Hf2CN [Pmmn], (010) surface, 6.9 Å film / PBE / mean nearest-neighbour distance: 2.235 angstrom / film thickness (nucleus to nucleus): 4.684 angstrom / minimum atomic pair distance r_min: 2.166 angstrom
trigonal In2GaSbAs2 [P3m1, trigonal], (11-20) slab, 6.6 Å film / PBE / mean nearest-neighbour distance: 2.608 angstrom / film thickness (nucleus to nucleus): 4.929 angstrom / minimum atomic pair distance r_min: 2.462 angstrom
tetragonal WSi2 [I4/mmm], (101) surface, 14.9 Å film / PBE / mean nearest-neighbour distance: 2.583 angstrom / film thickness (nucleus to nucleus): 13.75 angstrom / minimum atomic pair distance r_min: 2.544 angstrom
tetragonal Ba2Sb [I4/mmm, tetragonal], (100) slab, 10.6 Å film / PBE / mean nearest-neighbour distance: 3.523 angstrom / film thickness (nucleus to nucleus): 9.691 angstrom / minimum atomic pair distance r_min: 3.392 angstrom